First-principles data

When a neutral Ga vacancy in InGaO3 (R3c) (40-atom cell) is calculated with DFT-PBE, the mean outward shift of the defect site's first shell of neighbours is 0.221 Å and the largest shift of a host atom is 0.282 Å. When a neutral nickel antisite on the selenium site (Ni_Se) in KNi₂Se₂ (I4/mmm) (calculated in a cell of 25 atoms) is calculated with DFT-PBEsol (remark: doubtful: the cell's symmetry or starting geometry may have kept it from a lower structure), the mean outward shift of the defect site's first shell of neighbours is -0.339 Å and the largest shift of a host atom is 0.581 Å. When a neutral Nb vacancy (next to 6 Se) in Nb2W2Se5Te3 (P3m1) (36-atom cell) is calculated with rev-vdW-DF2, the mean outward shift of the defect site's first shell of neighbours is -0.016 Å and the largest shift of a host atom is 0.068 Å. When a neutral nickel-site vacancy (V_Ni) (next to 4 Fe, 4 Ni and 4 Pt) in Fe₂Pt₃Ni₃ (P4̄m2) (calculated in a cell of 32 atoms) is calculated with DFT-PBE, the mean outward shift of the defect site's first shell of neighbours is -0.018 Å and the largest shift of a host atom is 0.044 Å. We ran DFT-PBE on a neutral O vacancy (4-fold site) in InAlO3 (R32) (40-atom cell) and found that its mean outward shift of the defect site's first shell of neighbours is -0.091 Å and its largest shift of a host atom is 0.369 Å. When a neutral Sn-on-Mg antisite in MgSn3O4 (I4mm) (32-atom cell) is calculated with r2SCAN+D3(BJ), the mean outward shift of the defect site's first shell of neighbours is -0.029 Å and the largest shift of a host atom is 0.065 Å. When a neutral Zr vacancy in ZrO2 (P42/nmc) (24-atom cell) is calculated with DFT-PBEsol, the mean outward shift of the defect site's first shell of neighbours is 0.059 Å and the largest shift of a host atom is 0.272 Å. When a neutral titanium-site vacancy (V_Ti) in lithium metatitanate (Immm) (calculated in a cell of 30 atoms) is calculated with DFT-PBEsol, the mean outward shift of the defect site's first shell of neighbours is 0.182 Å and the largest shift of a host atom is 0.293 Å.